Q: What does r2SCAN meta-GGA give for tetragonal Cr1 Mg1 Rh6 in P4/mmm?
A: The Bader volume averaged over Mg sites is 4.9 Å^3, the Bader volume averaged over Cr sites is 9.4 Å^3 and the Bader volume averaged over Rh sites is 16.1 Å^3.